RPBE predicts that the (11-2) surface plane of Co3Ir7 [C2/m, no. 12] has a H adsorption energy (RPBE) of -0.394 eV. r²SCAN gives MgHgCd2Se4 [I-42m] a r2SCAN electronic dielectric constant of 6.50.